Calculated properties

When ordered ZrSb<sub>0.5</sub>As<sub>0.5</sub> (#194) is calculated with r2SCAN, the worst-axis resistivity scaling figure of merit ρ<sub>0</sub> × λ is 46.5 ×10⁻¹⁶ Ω m².
When RhBiP (#14) is calculated with r2SCAN, the ε<sub>2</sub>^inter(3 eV) is 26 and the ε<sub>2</sub>^inter(5 eV) is 10.
When sillenite-type Bi<sub>12</sub>VO<sub>20</sub> is calculated with r²SCAN+U, the average Bader charge of Bi is 1.85 e, the average Bader charge of V is 2.22 e and the average Bader charge of O is -1.22 e.
We ran r²SCAN+rVV10 on C<sub>7</sub>H<sub>7</sub>LiO<sub>4</sub> (#14) and found that its electron effective mass m* is 4.00 m_0.
We ran r²SCAN+rVV10 shifted to the HSE06 gap on ZnMnCr<sub>4</sub>Te<sub>8</sub> (#216) and found that its α at 589 nm (direct transitions only) is 35 per μm and its ideal solar cell efficiency for a 0.5 μm thick absorber with direct absorption only is 3.3 %.
We ran r2SCAN on MgPd<sub>7</sub>Te<sub>2</sub> (#139) and found that its mean Mg Bader volume is 5.4 Å3, its mean Pd Bader volume is 18.6 Å3 and its mean Te Bader volume is 21.5 Å3.
When La<sub>6</sub>Mg<sub>5</sub>Sb (#65) is calculated with r2SCAN, the unscreened Drude ħω_p is 2.04 eV, the minimum unscreened plasma energy over polarizations is 1.83 eV, the lowest plasmon energy ħω_pl is 11.06 eV, the LSPR quality factor −ε′/ε″ (λ = 633 nm) is 0.39, the solar absorptance of an opaque sample is 41 % and the VLT (10 nm film) is 29 %.
When Pd<sub>3</sub>IrSe<sub>8</sub> (#166) is calculated with r²SCAN+rVV10, the ε<sub>2</sub>^inter(3 eV) is 11 and the ε<sub>2</sub>^inter(5 eV) is 5.0.